crystal  space group  theory  computed electronic band gap [eV]
monoclinic Ba₂CoNi₄Ge₄  C2/m, monoclinic  DFT (r2SCAN)  0.0